[r2SCAN meta-GGA] Rh (Fm-3m), Bi on Rh's site at the intrinsic stacking fault on (111) (remark: this method missed its lab check): Δγ per 1% of sites (dilute random solution estimate) = -7.8 mJ/m²